ordered Hf$_{0.5}$Zr$_{0.5}$O$_2$ (Pc), hydrogen–silicon defect pair ($\mathrm{H_{i}}$–$\mathrm{Si_{Hf}}$), polar orthorhombic phase, Hf and Zr in alternate (001) planes, charge 0, spin 1/2, about C1 symmetry, nucleus: Zr with 7 O at 2.09 to 2.31 Å, 3.3 Å from the atom with the most spin / PBEsol on HSE06 geometries (remark: this charge is never the stable one; the isotropic part lacks core polarization) / axial ⁹¹Zr hyperfine coupling b (A∥ = a + 2b): -0.94 MHz
amorphous oxide of Ga and Zn in the atomic ratio 1:2, Ga atom (bonded to 4 O; 3.83 Å from the defect) at an O vacancy with one H 3.8 Å away (charge -1; as H on metal; the missing O was bonded to 2 Ga and 1 Zn; the metals nearest to the vacant site are Zn at 1.7 Å, Ga at 1.8 Å, Zn at 2.1 Å, Zn at 2.4 Å and Zn at 2.8 Å) / r²SCAN (remark: not checked against measurements; a learned potential made the glass; metals trap two of the electrons, and in HSE06 such forms are almost never as stable as charge +1; without the cell's charged background, about 0.2 eV higher per unit of positive charge; with the core hole its sign may differ) / initial-state Ga 1s binding-energy shift (relative to its element's mean in the defect-free film): -0.30 eV / initial-state Ga 1s binding-energy shift (relative to the same atom without the defect): -0.05 eV